- Mn2FeIr9 [P4/mmm]: DFT-r2SCAN calculated band gap with spin-orbit coupling 0.00 eV
- SrMgAu2Si2 [P-3m1]: DFT-r2SCAN calculated band gap with spin-orbit coupling 0.00 eV
- CaAu6Ga3 [P1]: DFT-r2SCAN calculated band gap with spin-orbit coupling 0.00 eV
- Sc14HfIn [P4/mmm]: DFT-r2SCAN calculated band gap with spin-orbit coupling 0.00 eV
- Sc8AgTe3 [Pm]: DFT-r2SCAN calculated band gap with spin-orbit coupling 0.00 eV
- Sr2Pt4BiSb3 [P-4m2]: DFT-HSE06 calculated band gap with spin-orbit coupling 0.00 eV
- Ca2Pt5P2 [P4/mmm]: DFT-r2SCAN calculated band gap with spin-orbit coupling 0.00 eV